Simulation summary

[RPBE] C54 TiSi₂(001)-on-C54 TiSi₂(001) contact with 6.8 × 10¹⁴ atoms cm⁻² of interfacial sulfur, listed from the bottom up, close-packed rows parallel, with a the shortest axis and c the longest (remark: the same calculation in r2SCAN missed its lab check; an idealized interface; the parted faces rebuild; a lower structure may exist): W_sep at the weakest cut = 0.65 J/m²
[r2SCAN meta-GGA] the (31-43) twin boundary in WC-type TaN (remark: not checked against measurements; a lower structure may exist): work of separation (W_sep) = 3.42 J/m²
[r2SCAN meta-GGA] the Σ25 (430)[001] symmetric tilt grain boundary in CsCl-type RhAl (remark: not checked against measurements; may depend on the cell's size): work of separation (W_sep) = 2.86 J/m²
[DFT (PBEsol)] the (11-25)[1-100] symmetric tilt grain boundary in hcp Hf (remark: not checked against measurements; a lower structure may exist; may depend on the cell's size): work of separation (W_sep) = 3.55 J/m²